Calculated properties

α-cristobalite SiO2(101) surface with 4.9 single silanol groups per nm², band of the torsion of OH bonded to Si (mixed with the bend of OH bonded to Hf; one mode per cell) at the reacting site after the step O-Hf(C5H5)2Cl* + H2O → O-Hf(C5H5)2(OH)* + HCl (earlier: HfCp2Cl2 binds at O-H and loses Cl as HCl), lateral cell size 1.6 nm² by r²SCAN+rVV10 (remark: the product may have lower forms) → share of the named motion in the band 71 %
β-Si3N4(0001) with NH2 and NH coverages of 6.0 and 6.0 nm⁻², band of the rock of NH2 bonded to Si (the lower in wavenumber of 2 such; one mode per cell) at the reacting site after the step Ru(chd)(CO)3 → Ru(chd)(CO)2* + CO (chd = 1,3-cyclohexadiene), lateral cell size 1.5 nm² by r²SCAN+rVV10 (remark: the product may have lower forms) → share of the named motion in the band 78 %